First-principles data

[r2SCAN] white tin (tin), under biaxial strain of -2% in the (110) plane: density of states within about 0.2 eV of the Fermi level = 0.435 states/eV per atom, mean Fermi velocity = 13.48 10⁵ m/s, Drude plasma energy (mean over directions) = 9.181 eV, resistivity times mean free path, ρλ (mean over directions) = 8.585 10⁻¹⁶ Ω m², energy relative to the unstrained cell = 7.707 meV/atom, mean in-plane stress, positive in tension = -2.250 GPa
[PBEsol] calcium aluminum nitride (Ca3AlN3) [#123]: density of states within about 0.2 eV of the Fermi level = 0.373 states/eV per atom